A substitutional niobium impurity at the molybdenum site in MoSr3O6 in P21/c was studied in HSE06, where its transition level above valence band (+1/-1) equals 1.18 eV and its transition level below conduction band (+1/-1) equals 2.52 eV.
Zr on Y's site in Y3Au3Sb4 in I-43d was studied in r²SCAN with HSE06 band edges (remark: further charges may be stable), where its transition level above valence band (+1/0) equals 0.96 eV and its transition level below conduction band (+1/0) equals 0.01 eV.
The aluminum–tin complex (Al_Hf–Sn_Hf) in monoclinic HfO2 was studied in HSE06 (remark: the host may rearrange around Al_Hf–Sn_Hf(+1)), where its transition level above valence band (+1/0) equals 0.57 eV and its transition level below conduction band (+1/0) equals 5.12 eV.
A substitutional tungsten impurity at the hafnium site in ZrHfO4 in Pc (ordered arrangement of the alloy atoms) was studied in PBE0, where its transition level above valence band (+2/+1) equals 3.44 eV, its transition level above valence band (+1/0) equals 3.82 eV and its transition level above valence band (0/-1) equals 5.13 eV.
The fluorine self-interstitial in AlBa3F9 in Pnma was studied in HSE06, where its transition level above valence band (+1/0) equals 0.53 eV, its transition level below conduction band (+1/0) equals 8.42 eV, its transition level above valence band (0/-1) equals 2.14 eV and its transition level below conduction band (0/-1) equals 6.81 eV.
Cl on O's site in K2(OH)Br in P21/m was studied in r²SCAN with HSE06 band edges, where its transition level above valence band (+1/0) equals 3.40 eV, its transition level below conduction band (+1/0) equals 1.77 eV, its transition level above valence band (0/-1) equals 3.69 eV and its transition level below conduction band (0/-1) equals 1.48 eV.
A substitutional nitrogen impurity at the selenium site in CuBSeS in Cc was studied in HSE06, where its transition level above valence band (0/-1) equals 0.07 eV and its transition level below conduction band (0/-1) equals 2.31 eV.
A substitutional carbon impurity at the oxygen site in A-La2O3 was studied in r2SCAN (remark: the host may rearrange around C_O(+4); the host may rearrange around C_O(+2)), where its transition level above valence band (+4/+2) equals 2.19 eV.
Within r²SCAN with HSE06 band edges, sulfur on the gallium site in GaPSeS3 in P1 is found to have a transition level above valence band (+2/+1) of 0.21 eV, a transition level below conduction band (+2/+1) of 2.93 eV, a transition level above valence band (0/-1) of 1.24 eV and a transition level below conduction band (0/-1) of 1.90 eV.
Within r²SCAN with HSE06 band edges, mercury on the magnesium site in HgMgS2 in P3m1 is found to have a transition level above valence band (+4/0) of 0.03 eV and a transition level below conduction band (+4/0) of 1.70 eV.
The lanthanum self-interstitial in MoLa2O6 in I41/acd was studied in DD-RSH-CAM, where its transition level above valence band (+3/0) equals 3.39 eV and its transition level below conduction band (+3/0) equals 1.75 eV.
Within HSE06, a substitutional neodymium impurity at the barium site in BiMgBaF in P4/nmm (remark: 4f levels left out) is found to have a transition level above valence band (+1/0) of 1.48 eV and a transition level below conduction band (+1/0) of 0.02 eV.
Ca on Ti's site in CaTiTeO6 in P312 was studied in r²SCAN with HSE06 band edges (remark: further charges may be stable), where its transition level above valence band (-1/-2) equals 2.25 eV and its transition level below conduction band (-1/-2) equals 2.05 eV.
Within r²SCAN+rVV10 with HSE06 band edges, the bromine self-interstitial in Mg2BrCl3 in R-3m is found to have a transition level above valence band (+1/0) of 2.46 eV, a transition level below conduction band (+1/0) of 4.06 eV, a transition level above valence band (0/-1) of 2.96 eV and a transition level below conduction band (0/-1) of 3.56 eV.
The hydrogen interstitial in TmRbO2 in R-3m was studied in HSE06 (remark: 4f levels left out), where its transition level above valence band (+1/-1) equals 3.71 eV and its transition level below conduction band (+1/-1) equals 1.45 eV.
Within r²SCAN with HSE06 band edges, a substitutional carbon impurity at the oxygen site in La2O4 in C2/m (Wyckoff site 4i, x = 0.43, y = 0, z = 0.57) is found to have a transition level above valence band (+2/+1) of 1.63 eV, a transition level below conduction band (+2/+1) of 3.65 eV, a transition level above valence band (+1/0) of 2.47 eV, a transition level below conduction band (+1/0) of 2.80 eV, a transition level above valence band (0/-1) of 3.57 eV and a transition level below conduction band (0/-1) of 1.70 eV.
Within DD-RSH-CAM, a substitutional oxygen impurity at the selenium site in B3 MgSe is found to have a transition level above valence band (+1/0) of 0.42 eV, a transition level below conduction band (+1/0) of 4.20 eV, a transition level above valence band (0/-1) of 4.59 eV and a transition level below conduction band (0/-1) of 0.03 eV.
A substitutional fluorine impurity at the oxygen site in weberite-type TaY3O7 in C2221 (8c site (0.18, 0.37, 0.54)) was studied in HSE06, where its transition level above valence band (+1/-1) equals 3.98 eV and its transition level below conduction band (+1/-1) equals 1.17 eV.
Within DD-RSH-CAM, a substitutional beryllium impurity at the boron site in BN in F-43m (remark: further charges may be stable) is found to have a transition level above valence band (0/-1) of 0.67 eV and a transition level below conduction band (0/-1) of 5.89 eV. Experiment gives BN (cubic, F-43m) a defect level above the valence band of 0.23 eV (single crystal, for Be, 298 to 873 K, acceptor, activation energy from resistance slope, resistance vs temperature) and a defect level above the valence band of 0.23 eV (for Be, acceptor, activation energy).
Within HSE06, the zirconium–vacancy complex (Zr_Sc–V_Sc) in C-type Sc2O3 (remark: the host may rearrange around Zr_Sc–v_Sc(+1)) is found to have a transition level above valence band (+1/-2) of 1.57 eV and a transition level below conduction band (+1/-2) of 4.13 eV.
Within r²SCAN+rVV10 with HSE06 band edges, a substitutional boron impurity at the germanium site in rhombohedral GeTe is found to have a transition level above valence band (+1/0) of 0.32 eV, a transition level below conduction band (+1/0) of 0.40 eV, a transition level above valence band (0/-1) of 0.64 eV and a transition level below conduction band (0/-1) of 0.09 eV.
Within r²SCAN+rVV10 with HSE06 band edges, a substitutional lanthanum impurity at the barium site in MgCaBaSbP in Cmc21 is found to have a transition level above valence band (+1/0) of 1.28 eV and a transition level below conduction band (+1/0) of 0.02 eV.
Within r²SCAN with HSE06 band edges, gallium on the silicon site in feldspar-type Ga2SrSi2O8 (8f (0.14, 0.42, 0.9)) (remark: From another starting structure this defect rearranged the whole cell, so a lower form exists, its energies are upper limits, and its levels may be wrong) is found to have a transition level above valence band (0/-1) of 1.97 eV and a transition level below conduction band (0/-1) of 3.89 eV.
A substitutional lithium impurity at the zinc site in Zn3SeS2 in Cc (4a site at (0.02, 0.24, 0.5)) was studied in DD-RSH-CAM (remark: further charges may be stable), where its transition level above valence band (+1/-1) equals 0.29 eV and its transition level below conduction band (+1/-1) equals 3.36 eV.